Relaxed structures from a DFT study of Be on B's site next to C on B's site in BN (P63/mmc); at the measured lattice

They can include metastable forms, forms that only their symmetry keeps from distorting, and reference structures, such as a clean host or a free molecule. Many lattices were held, and may come from another functional. Learned potentials proposed many of the starting structures, and made any amorphous part.

A supercell with the defect (82 B, 1 Be, 1 C and 84 N atoms), relaxed in r2SCAN:
168
Lattice="-8.764 6.5056 -6.661 -8.764 6.5056 6.661 8.764 6.5056 -6.661" pbc="T T T"
N 0.006 11.684 -11.656
B -1.225 12.315 -11.656
N -1.27 13.763 -11.657
B -6.261 9.387 -8.321
B -3.755 9.388 -8.32
B -1.25 9.388 -8.331
B 1.253 9.388 -8.342
B 3.756 9.389 -8.333
N -5.008 10.11 -8.326
N -2.504 10.111 -8.329
N 0 10.11 -8.339
N 2.505 10.111 -8.331
B -5.008 11.557 -8.321
B -2.502 11.557 -8.324
B 0.001 11.556 -8.339
N -6.259 12.279 -8.324
N -3.756 12.279 -8.327
N -1.252 12.279 -8.329
B -6.26 13.726 -8.319
B -3.756 13.726 -8.323
B -1.252 13.725 -8.328
N -5.008 14.448 -8.323
N -2.504 14.448 -8.325
B -5.008 15.894 -8.319
N -6.259 16.616 -8.321
N 6.249 5.005 -4.996
N -6.25 5.087 -4.996
N -3.745 5.084 -4.996
N -1.244 5.081 -4.995
N 1.255 5.08 -4.995
N 3.75 5.079 -4.995
B -7.505 5.835 -4.996
B -5.006 5.805 -4.996
B -2.499 5.805 -4.995
B 0.002 5.805 -4.995
B 2.495 5.808 -4.995
B 5 5.781 -4.995
N 0.006 7.249 -4.994
N 2.506 7.245 -4.995
N 5.014 7.224 -4.995
N -7.498 7.283 -4.996
N -5.001 7.258 -4.996
N -2.496 7.251 -4.995
B -8.763 7.978 -4.996
B -6.25 7.993 -4.996
B -3.75 7.974 -4.995
B -1.247 7.973 -4.995
B 1.254 7.973 -4.994
B 3.76 7.958 -4.995
B 6.258 7.974 -4.995
N -8.766 9.425 -4.995
N -6.254 9.436 -4.995
N -3.747 9.42 -4.995
N -1.244 9.418 -4.995
N 1.258 9.416 -4.994
N 3.759 9.404 -4.995
B -10.016 10.142 -4.995
B -4.998 10.147 -4.995
B -2.495 10.141 -4.995
B 0.006 10.14 -4.995
B 2.509 10.135 -4.995
B -7.513 10.153 -4.995
N -10.02 11.589 -4.995
N -7.516 11.599 -4.995
N -4.995 11.586 -4.995
N -2.492 11.586 -4.995
N 0.01 11.585 -4.995
B -8.77 12.33 -4.995
B -6.249 12.306 -4.995
B -3.744 12.31 -4.996
B -1.242 12.309 -4.995
N -6.238 13.736 -4.996
N -8.783 13.78 -4.996
N -3.737 13.752 -4.996
N -1.238 13.754 -4.996
B -10.06 14.472 -4.995
B -7.482 14.482 -4.996
B -4.992 14.477 -4.996
B -2.49 14.478 -4.996
N -10.169 15.925 -4.996
N -7.433 15.88 -4.997
N -4.971 15.921 -4.996
B -6.239 16.632 -4.996
Be -8.761 16.659 -4.996
B -2.503 2.883 -1.666
B 0 2.881 -1.661
N -3.755 3.605 -1.666
N -1.251 3.605 -1.663
N 1.252 3.605 -1.662
B -6.26 5.05 -1.674
B -3.756 5.05 -1.669
B -1.251 5.051 -1.663
B 1.252 5.051 -1.66
N -7.512 5.774 -1.67
N -5.007 5.774 -1.667
N -2.503 5.774 -1.664
N 0.001 5.774 -1.662
B -7.512 7.218 -1.67
B -5.008 7.218 -1.67
B -2.503 7.219 -1.666
B 0.002 7.219 -1.659
N -8.764 7.942 -1.667
N -6.259 7.942 -1.666
N -3.755 7.942 -1.664
N -1.251 7.942 -1.66
N 1.253 7.942 -1.66
B -11.267 9.388 -1.663
B -8.764 9.387 -1.667
B -6.261 9.387 -1.669
B -3.755 9.388 -1.67
B -1.25 9.388 -1.661
N -12.519 10.111 -1.663
N -10.015 10.111 -1.665
N -7.512 10.11 -1.666
N -5.008 10.11 -1.664
N -2.504 10.111 -1.662
N 0 10.11 -1.653
B -15.025 11.555 -1.655
B -12.52 11.556 -1.66
B -10.015 11.556 -1.665
B -7.512 11.556 -1.669
B -5.008 11.557 -1.669
B -2.502 11.557 -1.667
B 0.001 11.556 -1.652
N -13.771 12.279 -1.662
N -11.267 12.279 -1.665
N -8.763 12.279 -1.667
N -6.259 12.279 -1.666
N -3.756 12.279 -1.663
N -1.252 12.279 -1.662
B -13.772 13.724 -1.659
B -11.267 13.724 -1.664
B -8.762 13.725 -1.671
B -6.26 13.726 -1.672
B -3.756 13.726 -1.667
B -1.252 13.725 -1.662
N -15.024 14.448 -1.662
N -12.519 14.448 -1.666
N -10.015 14.448 -1.67
N -7.511 14.447 -1.67
N -5.008 14.448 -1.667
N -2.504 14.448 -1.664
B 1.253 9.387 -1.65
N -2.508 2.912 1.666
B -3.759 3.626 1.666
N -6.253 5.078 1.666
N -3.762 5.072 1.666
B -7.505 5.801 1.666
B -5.006 5.801 1.666
B -2.512 5.784 1.666
N -7.502 7.248 1.665
N -2.526 7.23 1.666
N -5.004 7.257 1.666
B -8.755 7.971 1.666
B -6.258 7.972 1.666
B -3.752 7.962 1.666
N -11.247 9.418 1.666
N -8.75 9.417 1.666
N -6.248 9.418 1.666
N -3.74 9.444 1.666
B -12.5 10.142 1.665
B -10.003 10.142 1.666
B -7.507 10.142 1.666
C -2.532 10.118 1.665
B -5.019 10.156 1.666
N -7.512 5.774 5.001
B -7.512 7.218 5.003
N -8.764 7.942 5
